Within r2SCAN+rVV10, from the optical spectrum, tetragonal YCo2B2 (yttrium cobalt boride) (space group I4/mmm, No. 139) is found to have a plasma energy of the free electrons of 4.38 eV.
Sc4AsS2 (space group Cmcm) was studied in r2SCAN, from the optical spectrum, where its plasma energy of the free electrons equals 2.25 eV.
Within r2SCAN, from the optical spectrum, Mo12NiSi3 (space group Fm-3) is found to have a plasma energy of the free electrons of 3.18 eV.
cubic intermetallic NaCd3 (space group Fm-3m, No. 225) was studied in r2SCAN+rVV10, from the optical spectrum, where its plasma energy of the free electrons equals 7.65 eV.
MoGeSi (space group P4/nmm) was studied in r2SCAN, from the optical spectrum, where its plasma energy of the free electrons equals 2.53 eV.
Within r2SCAN, from the optical spectrum, hexagonal AlTi2V2N3 (aluminum titanium vanadium nitride) (space group P6_3/mmc, No. 194) is found to have a plasma energy of the free electrons of 1.76 eV.
Within r2SCAN, from the optical spectrum, trigonal PbPt2Te3 (lead platinum telluride) (space group P-3m1, No. 164) is found to have a plasma energy of the free electrons of 3.56 eV.
Within r2SCAN, from the optical spectrum, tetragonal Nb4CoSi (niobium cobalt silicide) (space group P4/mcc, No. 124) is found to have a plasma energy of the free electrons of 2.70 eV.
Sc7Ga2Te2 (space group C2/m) (wavelength: 633, thickness: 10) was studied in PBEsol, from the optical spectrum, where its plasma energy of the free electrons equals 1.64 eV.
Ba4GaO (space group P21/m) was studied in r2SCAN, from the optical spectrum, where its plasma energy of the free electrons equals 1.46 eV.
Within r2SCAN, from the optical spectrum, orthorhombic Ba3Nb16O23 (barium niobium oxide) (space group Cmmm, No. 65) is found to have a plasma energy of the free electrons of 2.09 eV.
HoNi2Ge2 (space group I4/mmm) was studied in r2SCAN+rVV10, from the optical spectrum, where its plasma energy of the free electrons equals 5.02 eV.
Ti2Ta2In (space group I4/mmm) (wavelength: 555, thickness: 200) was studied in PBEsol, from the optical spectrum, where its plasma energy of the free electrons equals 4.51 eV.
orthorhombic YWC2 (yttrium tungsten carbide) (space group Pnma, No. 62) was studied in r2SCAN, from the optical spectrum, where its plasma energy of the free electrons equals 3.23 eV.
Heusler AlHfCo2 was studied in r2SCAN, from the optical spectrum, where its plasma energy of the free electrons equals 4.00 eV.
hexagonal Sc7P3 (scandium phosphide) (space group P6_3mc, No. 186) was studied in r2SCAN+rVV10, from the optical spectrum, where its plasma energy of the free electrons equals 1.18 eV.
Sc2BiSe (space group R-3m) was studied in r2SCAN+rVV10, from the optical spectrum, where its plasma energy of the free electrons equals 3.70 eV.
Li2Ti3O6 (space group Fddd) was studied in r2SCAN, from the optical spectrum, where its plasma energy of the free electrons equals 2.83 eV.
cubic intermetallic HfNi12Zn3 (space group Im-3m, No. 229) was studied in r2SCAN, from the optical spectrum, where its plasma energy of the free electrons equals 4.00 eV.
Within PBEsol, from the optical spectrum, cubic Sc3CaAsSe3 (space group Pm-3m, No. 221) (wavelength: 555, thickness: 200) is found to have a plasma energy of the free electrons of 4.36 eV.
orthorhombic intermetallic BaPd2Sn (space group Pnma, No. 62) was studied in r2SCAN, from the optical spectrum, where its plasma energy of the free electrons equals 3.15 eV.
Within r2SCAN, from the optical spectrum, cubic Pd3Bi2S2 (palladium bismuth sulfide) (space group I2_13, No. 199) is found to have a plasma energy of the free electrons of 3.38 eV.
Within r2SCAN+rVV10, from the optical spectrum, Co4Ni3 (space group P63/m) is found to have a plasma energy of the free electrons of 6.26 eV.
Within r2SCAN, from the optical spectrum, MAX-phase InZr2N is found to have a plasma energy of the free electrons of 3.73 eV.